Computed values

Cs2NaSmF6 (Fm-3m)
functional: r2SCAN
E<sub>f</sub>: -3.56 eV per atom

Bi<sub>3</sub>AuSe<sub>2</sub> (P-3m1)
functional: r2SCAN
E<sub>f</sub>: -0.22 eV per atom

Rb3LaSb2O6 (P-3m1)
functional: r2SCAN
E<sub>f</sub>: -2.14 eV per atom

Fe3Co3Ga2 (Pmmm)
functional: r2SCAN
E<sub>f</sub>: -0.16 eV per atom

Ra2HoNbO6 (Fm-3m)
functional: r2SCAN
E<sub>f</sub>: -3.35 eV per atom

Na<sub>5</sub>BiO<sub>5</sub> (C2/m)
functional: r2SCAN
E<sub>f</sub>: -1.52 eV per atom

Fe3Ni13 (Im-3m)
functional: r2SCAN
E<sub>f</sub>: -0.09 eV per atom

rock-salt NiO
functional: r2SCAN+U+rVV10
E<sub>f</sub>: -1.23 eV per atom
measured: formation enthalpy = -57.5 kcal/mol, or -1.25 eV/atom (298 K)

Sn2O3 (R-3)
functional: rev-vdW-DF2
E<sub>f</sub>: -1.59 eV per atom

Sc4Bi3Te (Cmmm)
functional: r2SCAN
E<sub>f</sub>: -0.96 eV per atom

La<sub>3</sub>Pd<sub>3</sub>Au<sub>2</sub> (P-62m)
functional: r2SCAN
E<sub>f</sub>: -0.92 eV per atom

monoclinic Tm<sub>2</sub>(CN<sub>2</sub>)<sub>3</sub>
functional: r2SCAN+rVV10
E<sub>f</sub>: -1.01 eV per atom

Li<sub>2</sub>HfWO<sub>6</sub> (Pc)
functional: r2SCAN
E<sub>f</sub>: -2.74 eV per atom

Sr<sub>4</sub>Ge<sub>3</sub>O<sub>10</sub> (I4/mmm)
functional: r2SCAN
E<sub>f</sub>: -2.54 eV per atom

Ag<sub>16</sub>Cu<sub>8</sub>P<sub>8</sub>TeS<sub>31</sub> (P1)
functional: r2SCANh
E<sub>f</sub>: -0.32 eV per atom

Nd<sub>8</sub>P<sub>4</sub>S<sub>3</sub> (C2/m)
functional: r2SCAN+rVV10
E<sub>f</sub>: -1.94 eV per atom

Ba2MgTeO6 (Fm-3m)
functional: HSE06
E<sub>f</sub>: -2.33 eV per atom

Cs12SrHg11Sb12Se36 (Cm)
functional: HSEsol
E<sub>f</sub>: -0.65 eV per atom

Pb<sub>15</sub>WS<sub>48</sub> (P1)
functional: r2SCAN+rVV10
E<sub>f</sub>: -0.25 eV per atom

AlB2-type TiB<sub>2</sub>
functional: r2SCAN
E<sub>f</sub>: -1.11 eV per atom
measured: formation enthalpy = -328 kJ/mol (298 K, calorimetry)

ordered Mg<sub>0.5</sub>Cd<sub>0.5</sub>Te (P-4m2)
functional: vdW-DF3-opt2
E<sub>f</sub>: -0.62 eV per atom

Ti3IrO (Cmcm)
functional: r2SCAN
E<sub>f</sub>: -1.61 eV per atom

Ce<sub>3</sub>Os<sub>2</sub>Ge<sub>7</sub> (Cmmm)
functional: r2SCAN
E<sub>f</sub>: -0.58 eV per atom

FeAlTiO<sub>5</sub> (C2/m)
functional: r2SCAN+U
E<sub>f</sub>: -2.77 eV per atom

olivine-type Mg2SiS4 (Pnma)
functional: r2SCAN
E<sub>f</sub>: -1.33 eV per atom

skutterudite Rh<sub>2</sub>Ge<sub>3</sub>Se<sub>3</sub>
functional: r2SCAN+rVV10
E<sub>f</sub>: -0.56 eV per atom

Mo<sub>3</sub>Zn<sub>3</sub>N (Fd-3m)
functional: r2SCAN
E<sub>f</sub>: -0.23 eV per atom

Ba<sub>4</sub>BiInO<sub>8</sub> (Cmmm)
functional: r2SCAN
E<sub>f</sub>: -2.37 eV per atom

Ca5Pb2HgBr16 (Cm), no spin
functional: HSEsol
E<sub>f</sub>: -1.70 eV per atom

Pm<sub>4</sub>HgSe<sub>3</sub> (I4/mmm)
functional: PBEsol
E<sub>f</sub>: -1.56 eV per atom

SmMoO<sub>4</sub>Cl (C2/m)
functional: r2SCAN+rVV10
E<sub>f</sub>: -2.76 eV per atom

Ba<sub>8</sub>Sr<sub>8</sub>Ca<sub>8</sub>Mo<sub>7</sub>TeO<sub>48</sub> (F-43m)
functional: r2SCAN
E<sub>f</sub>: -2.88 eV per atom